The In(Mo) defect in Mo3Si [Pm-3n, #223] was studied in RPBE on r2SCAN geometries (remark: not checked against measurements), where its In impurity formation energy, referenced to bulk In and bulk Mo equals 3.32 eV.